First-principles data

[DFT (r2SCAN)] amorphous InGaZnO4 of low density (5.24 g/cm³), O atom (bonded to 2 Ga and 2 Zn; 3.37 Å from the defect) at interstitial H (charge -1; as a hydroxyl; nearest metals Zn at 2.4 Å, Zn at 2.4 Å, Ga at 2.7 Å, In at 3.0 Å and Zn at 3.4 Å) (remark: such values missed their lab check; a learned potential made the glass; metals trap two of the electrons, and in HSE06 such forms are almost never as stable as charge +1; includes a lasting rearrangement of the glass): ¹⁷O quadrupole coupling constant (C_Q) = -2.96 MHz, quadrupolar asymmetry = 0.11